Formula  Space group  Functional  Result
Rb6IBr5  C2/m  r2SCAN+rVV10  Br a-axis RMS displacement at 298 K 0.181 angstrom; rms vibrational amplitude of Br in the b direction at 298 K 0.181 angstrom; root-mean-square displacement of bromine along the c axis at 298 K 0.182 angstrom
TiBO3  C2/c  r2SCAN+U  Ti a-axis RMS displacement at 298 K 0.061 angstrom; rms vibrational amplitude of Ti in the b direction at 298 K 0.061 angstrom; root-mean-square displacement of titanium along the c axis at 298 K 0.061 angstrom; B a-axis RMS displacement at 298 K 0.065 angstrom; rms vibrational amplitude of B in the b direction at 298 K 0.063 angstrom; root-mean-square displacement of boron along the c axis at 298 K 0.071 angstrom
PbBrCl  Pnma  r2SCAN+rVV10  Cl a-axis RMS displacement at 298 K 0.126 angstrom; rms vibrational amplitude of Cl in the b direction at 298 K 0.123 angstrom; root-mean-square displacement of chlorine along the c axis at 298 K 0.125 angstrom
SrZrGeO5  C2/c  r²SCAN  Sr a-axis RMS displacement at 298 K 0.120 angstrom; rms vibrational amplitude of Sr in the b direction at 298 K 0.071 angstrom; root-mean-square displacement of strontium along the c axis at 298 K 0.180 angstrom; Zr a-axis RMS displacement at 298 K 0.070 angstrom; rms vibrational amplitude of Zr in the b direction at 298 K 0.072 angstrom; root-mean-square displacement of zirconium along the c axis at 298 K 0.065 angstrom
rubidium tetracyanoplatinate (Rb2Pt(CN)4)  Imma, No. 74  r²SCAN  C a-axis RMS displacement at 298 K 0.193 angstrom; rms vibrational amplitude of C in the b direction at 298 K 0.151 angstrom; root-mean-square displacement of carbon along the c axis at 298 K 0.158 angstrom; N a-axis RMS displacement at 298 K 0.225 angstrom; rms vibrational amplitude of N in the b direction at 298 K 0.184 angstrom; root-mean-square displacement of nitrogen along the c axis at 298 K 0.194 angstrom
PtBaH4  Immm, No. 71  r²SCAN  H a-axis RMS displacement at 298 K 0.222 angstrom; rms vibrational amplitude of H in the b direction at 298 K 0.173 angstrom; root-mean-square displacement of hydrogen along the c axis at 298 K 0.162 angstrom
silver chromium thiophosphate (AgCrP2S6)  P2/c, No. 13  r2SCAN+rVV10  P a-axis RMS displacement at 298 K 0.111 angstrom; rms vibrational amplitude of P in the b direction at 298 K 0.089 angstrom; root-mean-square displacement of phosphorus along the c axis at 298 K 0.089 angstrom; S a-axis RMS displacement at 298 K 0.126 angstrom; rms vibrational amplitude of S in the b direction at 298 K 0.105 angstrom; root-mean-square displacement of sulfur along the c axis at 298 K 0.105 angstrom
Fe8MnZn3O16  P-4m2, No. 115  r2SCAN+U  root-mean-square displacement of zinc along the c axis at 298 K 0.074 angstrom; u_rms of Zn perpendicular to c at 298 K 0.073 angstrom; root-mean-square displacement of manganese along the c axis at 298 K 0.072 angstrom; u_rms of Mn perpendicular to c at 298 K 0.072 angstrom; root-mean-square displacement of iron along the c axis at 298 K 0.068 angstrom; u_rms of Fe perpendicular to c at 298 K 0.068 angstrom
AlGaZnTe4  I-4, No. 82  r2SCAN+rVV10  root-mean-square displacement of tellurium along the c axis at 298 K 0.107 angstrom; u_rms of Te perpendicular to c at 298 K 0.109 angstrom
hexagonal GeSb2Te4  R-3m  r2SCAN+rVV10  root-mean-square displacement of germanium along the c axis at 298 K 0.152 angstrom; u_rms of Ge perpendicular to c at 298 K 0.131 angstrom; root-mean-square displacement of antimony along the c axis at 298 K 0.141 angstrom; u_rms of Sb perpendicular to c at 298 K 0.113 angstrom; root-mean-square displacement of tellurium along the c axis at 298 K 0.110 angstrom; u_rms of Te perpendicular to c at 298 K 0.098 angstrom
CrAlLa3Se7  P1, No. 1  r2SCAN+rVV10  Cr a-axis RMS displacement at 298 K 0.102 angstrom; rms vibrational amplitude of Cr in the b direction at 298 K 0.099 angstrom; root-mean-square displacement of chromium along the c axis at 298 K 0.099 angstrom; Se a-axis RMS displacement at 298 K 0.110 angstrom; rms vibrational amplitude of Se in the b direction at 298 K 0.099 angstrom; root-mean-square displacement of selenium along the c axis at 298 K 0.099 angstrom
stannite-type InZn2CuSe4  -  r²SCAN  root-mean-square displacement of copper along the c axis at 298 K 0.128 angstrom; u_rms of Cu perpendicular to c at 298 K 0.133 angstrom; root-mean-square displacement of zinc along the c axis at 298 K 0.116 angstrom; u_rms of Zn perpendicular to c at 298 K 0.116 angstrom; root-mean-square displacement of indium along the c axis at 298 K 0.106 angstrom; u_rms of In perpendicular to c at 298 K 0.108 angstrom
MgMnTiS4  Imma  r²SCAN  Ti a-axis RMS displacement at 298 K 0.118 angstrom; rms vibrational amplitude of Ti in the b direction at 298 K 0.119 angstrom; root-mean-square displacement of titanium along the c axis at 298 K 0.106 angstrom; S a-axis RMS displacement at 298 K 0.098 angstrom; rms vibrational amplitude of S in the b direction at 298 K 0.104 angstrom; root-mean-square displacement of sulfur along the c axis at 298 K 0.101 angstrom
Cu2CdSiTe2Se2  Fmm2  r2SCAN+rVV10  Cu a-axis RMS displacement at 298 K 0.135 angstrom; rms vibrational amplitude of Cu in the b direction at 298 K 0.138 angstrom; root-mean-square displacement of copper along the c axis at 298 K 0.143 angstrom; Cd a-axis RMS displacement at 298 K 0.140 angstrom; rms vibrational amplitude of Cd in the b direction at 298 K 0.128 angstrom; root-mean-square displacement of cadmium along the c axis at 298 K 0.146 angstrom
Fe2Sr3O5  Immm, No. 71  r2SCAN+U  Sr a-axis RMS displacement at 298 K 0.076 angstrom; rms vibrational amplitude of Sr in the b direction at 298 K 0.079 angstrom; root-mean-square displacement of strontium along the c axis at 298 K 0.073 angstrom; Fe a-axis RMS displacement at 298 K 0.082 angstrom; rms vibrational amplitude of Fe in the b direction at 298 K 0.063 angstrom; root-mean-square displacement of iron along the c axis at 298 K 0.067 angstrom
Ba2YC2O6F3  Pbcn, No. 60  r²SCAN  F a-axis RMS displacement at 298 K 0.115 angstrom; rms vibrational amplitude of F in the b direction at 298 K 0.107 angstrom; root-mean-square displacement of fluorine along the c axis at 298 K 0.103 angstrom